Within revPBE, a neutral Hf-on-Ti antisite in a sheet of Hf2S6Ti (36-site supercell) is found to have an ionization potential of 6.0 eV. Within r2SCAN meta-GGA, a sheet of CrOCl is found to have an electron affinity (EA) of 4.9 eV. Within GGA-PBE, the (010) surface of WP2 [Cmc21] (22.4 Å film) is found to have a surface energy σ of 1.4 J/m^2. Within PET-MAD-S 1.6 (machine-learned potential), the (100) NiSi2Ti surface [Pmn21] (7.6 Å thin film) is found to have a surface energy σ of 1.6 J/m^2. Within GGA-PBE, the (101) defect stannite In2Se4Zn surface (10.5 Å thin film) is found to have an ionization potential of 5.7 eV. Within PBE+D3(BJ), the (0001) surface of NaBi3 [P63/mmc] (5.6 Å film) is found to have a workfunction of 3.6 eV. The (110) surface of Ti4AgCu [P4/mmm] (8.2 Å film) was studied in optB88-vdW, where its workfunction equals 4.1 eV. Within DFT-LDA, the (110) surface of chalcopyrite CuAlSe2 [I-42d] (7.9 Å film) is found to have an ionization potential of 5.6 eV. A Sb substitutional on Sn in Mn2O6SnZr [R3] (sublattice concentration 1/4) was studied in PBE+U, where its total spin moment per cell equals 0.926 μB and its largest single-site spin moment (m_max) equals 4.619 μB. An Ir substitutional on Pt (6-fold site) in KPt2Se3 [R-3m] (sublattice concentration 1/8) was studied in PET-OMat-S (machine-learned potential), where its ΔE_sub equals 0.7 eV. HV2 [I41/amd] was studied in r2SCAN meta-GGA, where its unit-cell parameter a equals 5.853 angstrom and its c equals 6.668 angstrom. Measurements on it find a = 6.035 Å (β1, tetragonal, neutron diffraction). Within DFT-LDA, BaCd2Sb2 [P-3m1] (remark: doubtful) is found to have a density of electronic states g(E) within roughly 0.2 eV on either side of the Fermi level of 0.036 states/eV per atom. Within GGA-PBEsol, a neutral missing C atom (next to 3 Mo and 1 Si) in C2MoSi [P63mc] (32-atom supercell, referenced to the pure elements) is found to have a formation energy of 0.4 eV. A neutral W vacancy in TaWS4 [P-6m2] (24-atom cell, from the pure elements) was studied in PET-MAD-S 1.6 (machine-learned potential) (remark: doubtful: it includes the strain energy of another functional's geometry), where its formation energy equals 5.6 eV. the (111) fluorite CdF2 surface [Fm-3m] (12.7 Å thin film) was studied in HSE06@PBE, where its ionization potential equals 10.0 eV. In the lab, CdF2 (Fm-3m) shows an ionisation energy of 11.7 eV (photoemission threshold, UPS). A neutral Se interstitial in Se [P3121] (27-atom cell, from the pure elements) was studied in DFT-LDA (remark: doubtful: it includes the strain energy of another functional's geometry), where its formation energy equals 1.4 eV. Within GGA-PBE, the (110) surface of Fe2CoAu [Pmmm] (6.5 Å film) is found to have a surface energy σ of 1.6 J/m^2. Within GGA-PBE, a neutral S vacancy (site 3 of 3) in Sn4S7Se [R3m] (24-atom cell, from the pure elements) is found to have a formation energy of 1.4 eV. Within GGA-PBE, the (010) CSi3Sn2 surface [Imm2] (11.8 Å thin film) (remark: doubtful: it includes the strain energy of another functional's geometry) is found to have a surface energy σ of 1.0 J/m^2. Within PET-OMat-S (machine-learned potential), a neutral H vacancy in Cs2HF [R-3m] (28-atom cell, from the pure elements) is found to have a formation energy of 0.7 eV. ordered Ge0.5Sn0.25Si0.25O2 [P1] was studied in PBE+D3(BJ) (remark: doubtful), where its orientationally averaged effective hole mass (harmonic average) equals 6.223 m_e. Within GGA-PBEsol, the (11-20) AlAsGaN surface [P3m1] (5.4 Å thin film) is found to have a calculated E_gap of 0.5 eV. A neutral missing Zn atom in ordered Mg0.5Cd0.25Zn0.25O [P4mm] (32-site supercell) was studied in PBEsol+D3(BJ) (remark: doubtful: the moment doesn't fit the electron count, so bands are partly filled on this k-mesh), where its total spin moment per cell equals 0.665 μB and its largest single-site spin moment (m_max) equals 0.194 μB. A neutral missing Si atom in reidite (O4SiZr) (24-atom supercell, referenced to the pure elements) was studied in GGA-PBE, where its formation energy equals 13.2 eV.